First-principles data

With PBEsol, we obtain for RuCo$_3$Ir (R3m, no. 160) a density of 13.14 g/cm³, a mean distance to the nearest neighbour of 2.490 Å, a lattice constant a of 2.589 Å, a lattice constant c of 30.69 Å and a mean distance from the Ru site to its 12 nearest neighbours of 2.566 Å.
With optB88-vdW, we obtain for PdSn3 (Pmmn) (+1% biaxial strain in the (001) plane, other dimensions held) (remark: doubtful: the k-mesh, or the interpolation on it, may be too coarse) a density of states within about 0.2 eV of the Fermi level of 0.471 states/eV per atom.
With r2SCAN, we obtain for Ga$_2$NiMgCa (P4/mmm, no. 123) (at p = 3 GPa) a volume of 19.0 Å³/atom.
Calculations on FeI3 (P-31m) with LDA yield a calculated band gap of 0.00 eV.
Calculations on ordered ZnAs$_{0.75}$P$_{1.25}$ (P1, no. 1) (cell parameters taken from Cd$_4$As$_3$P$_5$) with HSE06 yield a mean distance to the nearest neighbour of 2.376 Å and a mean distance from the Zn site to its 4 nearest neighbours of 2.585 Å.
Calculations on Li$_9$NO$_3$ (Pm$\bar{3}$m, no. 221) with MACE-MPA-0+D3(BJ) (machine-learned potential) yield a shear modulus (Hill average) of 71.12 GPa, a Young's modulus (Hill average) of 172.3 GPa, an elastic constant C11 of 193.5 GPa, an elastic constant C12 of 52.41 GPa, an elastic constant C44 of 71.51 GPa and a Poisson's ratio (Hill average) of 0.211.
With r2SCAN, we obtain for Al$_4$Pt$_3$Ni$_3$Co$_2$ (Pm, no. 6) a volume of 12.9 Å³/atom.
Calculations on TiSiGe (Fdd2, no. 43) ([100] axis strained uniaxially by +1%) with r2SCAN (remark: doubtful) yield an energy relative to the unstrained cell of 0.926 meV/atom.